We ran PET-OMat-S (machine-learned potential) on SnZnAg$_{2}$Ba in Imm2, no. 44 (remark: without LO-TO splitting) and found that its maximum zone-center phonon frequency (no LO-TO splitting) is 152 cm-1.
When Al$_{2}$CuBa$_{2}$ in R$\bar{3}$m, no. 166 is calculated with OFR2, the average volume per atom is 32 Å³/atom.